Computed values

B2GP-PLYP-D3(BJ)//ωB97X-D3(BJ) gives the gas-phase dissociative ionization e⁻ + ZrCl3(NHMe) → ZrCl2(NHMe)⁺ + Cl + 2 e⁻ (remark: not checked against measurements) a thermochemical threshold energy at 0 K of 11.93 eV. optB88-vdW//rev-vdW-DF2 predicts that TiHF3* on Al-terminated Al3Ti(110) (remark: the same calculation in rev-vdW-DF2 missed its lab check) has a formation energy (against Ti(s), HF(g) and H2(g)) of -6.69 eV. CCSD(T)//ωB97X-D3(BJ) predicts that the gas-phase dissociative electron attachment e⁻ + Ta(O)Me3 → Ta(O)Me2 + CH3⁻ (remark: not checked against measurements) has a thermochemical threshold energy at 0 K of 3.42 eV. ωB97X-D3(BJ) predicts that gaseous WF5(OSiMe3)⁻ (doublet, anion of: pentafluoro(trimethylsiloxo)tungsten) has a largest F-W-O angle of 176 degrees. DFT-HSE06 gives V3B4 (space group Immm, No. 71) (r²SCAN geometry, a < b < c setting) a ballistic conductance per area (across the (111) plane) of 0.767 ×10¹⁵ S/m². transition-state theory on HSE06-D3(BJ)//r2SCAN+rVV10 predicts that the reaction MoOCl4 → MoOCl4* (with its Mo=O added across a bond of the surface's Si, which opens) on amorphous SiO2 with 4.1 Si-CH3 per nm² (1.45 nm² cell, gas at 10 Pa) (remark: r2SCAN+rVV10 missed its lab check on sticking probabilities; an unconfirmed saddle; may include the release of crowding strain; one patch of a glass that a learned potential made; the product can fall back, so it assumes a further step that takes 1 s; the slab may have a lower form; with estimated vibrations) has a log10 of the net rate per site in s⁻¹, ignoring competing reactions (150 °C) of -16.3, a log10 of the net rate per site in s⁻¹, ignoring competing reactions (250 °C) of -15.7, a log10 of the net rate per site in s⁻¹, ignoring competing reactions (350 °C) of -15.3 and a log10 of the net rate per site in s⁻¹, ignoring competing reactions (450 °C) of -15.0. r2SCAN+rVV10 gives (Al,Si):Hf0.5Zr0.5O2, tetragonal P42/nmc, 6.25% Al plus 3.12% Si cation-site substitution with compensating vacancies on 1.56% of O sites (relaxed lattice parameters and positions (zero stress), one Zr15Hf14Al2SiO63 SQS, no configurational averaging) (remark: the tetragonal cell is distorted, and is tetragonal only on average) a mean Born effective charge of Al of 3.26 e, a mean Born effective charge of Hf of 5.19 e, a mean Born effective charge of Zr of 5.29 e, a mean Born effective charge of Si of 3.51 e and a mean Born effective charge of O of -2.57 e. r2SCAN ΔSCF on r2SCAN+rVV10 geometries predicts that a Cl atom (in ClMoO2; bonded to Mo; accepting an H bond from O) of the adsorbed product of the step O-H* + MoO2Cl2 → O-MoO2Cl* + HCl on hydroxylated monoclinic HfO2(001), with 7.6 bridging OH per nm² (coverage 0.95 per nm²) (remark: not checked against measurements; the product may have lower forms) has a core-level Cl 2p3/2 binding-energy shift (relative to Cl bonded to Mo in gaseous MoO2Cl2) of -2.87 eV, an initial-state part of the Cl 2p3/2 shift (relative to Cl bonded to Mo in gaseous MoO2Cl2) of -1.57 eV and a final-state (screening) part of the Cl 2p3/2 shift (relative to Cl bonded to Mo in gaseous MoO2Cl2) of -1.30 eV. DD-RSH-CAM gives Be on Al's site in wurtzite AlN (space group P63mc) (remark: this method missed its lab check on levels) an emission width at 300 K (electron capture at charge 0) of 0.73 eV. DFT-r2SCAN gives Ni_Si-V_Si pair in NiSi2 (space group Fm-3m, No. 225) (remark: not checked against measurements) a migration volume of 4.1 Å³, a Vineyard attempt frequency of 4.8 THz and a magnitude of the saddle's imaginary frequency of 3.9 THz. r2SCAN+rVV10 with HSE06 band edges gives a substitutional magnesium impurity at the cadmium site in hexagonal CdS (using elemental reference phases for the atomic chemical potentials) (remark: not checked against measurements) a formation energy with Fermi level in mid gap of -1.71 eV and a most stable charge with Fermi level in mid gap of 0.00 e. harmonic transition-state theory on r2SCAN+rVV10//rev-vdW-DF2 gives the reaction SiClF2* → SiClF* + F* on Ru/Si-terminated CsCl-type RuSi(110) (remark: the same calculation in rev-vdW-DF2 missed its lab check on barriers) a log10 of the forward rate constant in s⁻¹ (200 °C) of -1.4, a log10 of the forward rate constant in s⁻¹ (300 °C) of 1.1, a log10 of the forward rate constant in s⁻¹ (400 °C) of 2.8 and a log10 of the backward rate constant in s⁻¹ (300 °C, per site at unit coverages) of 8.9. DFT-HSE06 predicts that Si on Zn's site next to a vacancy of Zn in wurtzite ZnO (space group P63mc) (charge +1, spin 1/2, about C1 symmetry, nucleus: Zn with 4 O at 1.93 to 2.01 Å, 2.01 Å from the atom with the most spin) (remark: the isotropic part lacks core polarization) has a principal ⁶⁷Zn hyperfine value (smallest in size) of -13.1 MHz, a principal ⁶⁷Zn hyperfine value (middle in size) of -19.1 MHz and a principal ⁶⁷Zn hyperfine value (largest in size) of -20.1 MHz. DFT-r2SCAN predicts that Ru migration by the interstitial mechanism in Hf (space group P63/mmc) (remark: not checked against measurements; a lower path may be missing) has a solution energy at the highest saddle (against bulk Ru) of 1.74 eV. CCSD(T)//PBE0-D3(BJ) gives the gas-phase reaction Hf(NMe2)3(OtBu) → Hf(NMe2)3(OH) + Me2C=CH2 (remark: not checked against measurements) an activation enthalpy at 298 K (one step) of 264.7 kJ/mol. DFT-HSE06 gives the vacancy–vacancy complex (V(O)–V(O)) in C-type Y2O3 (charge +1, spin 1/2, about C2 symmetry, nucleus: Y with 5 O at 2.22 to 2.32 Å, 4.19 Å from the atom with the most spin, mean of 2 alike) (remark: hardly checked against measurements for such a metal; the orbital term is left out, and may be large; the isotropic part lacks core polarization) an isotropic ⁸⁹Y hyperfine coupling a of -37.8 MHz and an axial ⁸⁹Y hyperfine coupling b (A∥ = a + 2b) of -2.26 MHz.